Formula; Space group; System; expt.; Functional; Remark; Result
calcium hafnium sulfide CaHf3S6; I41/amd, #141; (110)-oriented surface; -; r2SCAN+rVV10; -; surface energy 0.67 J/m2
hafnium zirconium aluminum silicide HfZrAl5Si; Pmma, #51; (114)-oriented surface; -; r2SCAN; -; work function 4.15 eV
Ba2PrAsS2; I4/mmm, #139; -; -; r2SCAN+rVV10; -; bulk modulus 54 GPa
MgAg6Cd; Fm-3m; (110) surface; -; r2SCAN; -; work function 4.12 eV
sodium calcium niobium oxide Na3CaNb4O12; Pm, #6; -; -; r2SCAN+rVV10; -; "shear modulus 96 GPa; Young's modulus 237 GPa"
Ti-V-Pt compound TiV2Pt; P42/mmc, #131; -; -; r2SCAN, from the Fermi surface; -; mean plasma frequency 3.04 eV
K-Ga-Al-Sn compound K2GaAlSn4; P21, #4; temperature: 300; -; Boltzmann equation in r2SCAN; -; "mean lattice thermal conductivity at 300 K by the Boltzmann equation in r2SCAN 1.23 W/(m K); lattice thermal conductivity in its worst direction at 300 K by the Boltzmann equation in r2SCAN 1.06 W/(m K); ratio of the best direction's lattice thermal conductivity to the worst's at 300 K by the Boltzmann equation in r2SCAN 1.26; mean width of the phonons, as a share of their frequency, at 300 K by the Boltzmann equation in r2SCAN 2.58 %; share of the lattice thermal conductivity that is tunnelling between modes at 300 K by the Boltzmann equation in r2SCAN 10.50 %"
Rh11VO18; Pc; -; -; r2SCAN+U; -; volume 10.1 Å³/atom
lutetium scandium oxide LuScO3; P63cm, #185; (10-10)-oriented surface; -; r2SCAN; -; surface energy 1.37 J/m2
TlPb2BiSe4; R-3m; -; -; HSE06+D3; without spin-orbit coupling; calculated band gap 0.00 eV
Tl2Sb2O(PO4)2; Cm, #8; -; -; r2SCAN; -; volume 18.3 Å³/atom
Mg7BeSi16O40; P2, #3; -; -; r2SCAN; -; "density 2.31 g/cm³; energy above competing phases 42 meV/atom; cohesive energy 6.19 eV/atom"
stillwellite-type BaBAsO5; -; -; -; r2SCAN; -; "density 4.56 g/cm³; energy above competing phases -17 meV/atom; cohesive energy 5.52 eV/atom"
MgAl3SiP5; P21, #4; -; -; r2SCAN; -; calculated band gap 2.11 eV
hafnium tantalum molybdenum carbide HfTaMo2C4; R-3m, #166; -; -; r2SCAN; -; volume 11.0 Å³/atom
Al2Si4O10(O2); P-1, #2; -; -; r2SCAN+rVV10; -; lattice thermal conductivity in its best direction at 300 K by the Boltzmann equation in r2SCAN 30.81 W/(m K)
zirconium titanium nitride ZrTi2N4; Fd-3m, #227; (100)-oriented surface; -; r2SCAN; -; ionization potential 5.08 eV
Ni2(SeO3)F2; Pnma, #62; temperature: 300; -; Boltzmann equation in the hybrid HSE06; without scattering by spins; "mean lattice thermal conductivity in HSE06 at 300 K 6.22 W/(m K); lattice thermal conductivity in its worst direction at 300 K by the Boltzmann equation in HSE06 5.25 W/(m K); ratio of the best direction's lattice thermal conductivity to the worst's at 300 K by the Boltzmann equation in HSE06 1.47"
Cu2HgSiTe4; I-4, #82; temperature: 600, bands: hse06, carriers: electrons, doping: 19; -; perturbation theory (r2SCAN); -; electronic permittivity, as AMSET was given it 13.2
magnesium hydride MgH2; P-3m1, #164; -; MgH2 (rutile, P42/mnm): formation enthalpy -75.3 kJ/mol, or -0.26 eV/atom; r2SCAN+rVV10; -; formation energy -0.20 eV/atom
Ge2SbTe4; R-3m, #166; -; -; rev-vdW-DF2; -; formation energy -0.08 eV/atom
aluminum tungsten oxide AlWO4; C2/m, #12; -; -; the Bethe-Salpeter equation for an X-ray absorption spectrum (on r2SCAN's bands); at one of O's 3 sites; cross-section at the first peak of the O K edge by the Bethe-Salpeter equation 1.40 Mb
NiRu(BO3)2; R-3, #148; -; -; r2SCAN+U; -; bulk modulus 185 GPa
magnesium hafnium nitride Mg3Hf2N4; R-3m, #166; -; -; r2SCAN, from the optical spectrum; -; plasma energy of the free electrons 3.23 eV
CuGaSi2P4; I-4; -; -; HSE06; -; magnetic moment 0.00 μB/atom
sodium silver antimonide Na2AgSb; Cmcm, #63; -; -; HSE06; -; calculated least direct gap 1.15 eV
NbOCl; R3m, #160; -; -; G0W0 with spin-orbit coupling; -; calculated band gap 1.17 eV
zinc-blende ZnS; -; -; -; DD-RSH-CAM with spin-orbit coupling; -; calculated excess of the least direct gap over the band gap by DD-RSH-CAM 0.00 eV
BaSO4; Pnma, #62; -; -; the Bethe-Salpeter equation for an X-ray absorption spectrum (on r2SCAN's bands); -; cross-section at the first peak of the S K edge by the Bethe-Salpeter equation 1.23 Mb
rubidium bismuth oxide RbBiO2; Pbcm, #57; -; -; r2SCAN; -; electronic permittivity by r2SCAN 3.64
ZnMo3Te2Se2; P1, #1; -; -; r2SCANh; -; volume 22.1 Å³/atom
manganese indium aluminum sulfide MnInAlS4; I-4, #82; -; -; r2SCAN; -; "largest atomic moment 4.22 μB; magnetisation 0.00 T; lead of parallel spins over the best other order -5 meV per magnetic atom"